DFT results

Calculations on tetragonal ZrWCoSi2 (I-4m2, no. 119) with PBEsol+DMFT yield a maximum PM-phase persistent d-shell moment of 0.561 μ_B and a max. instantaneous d moment of 1.501 μ_B.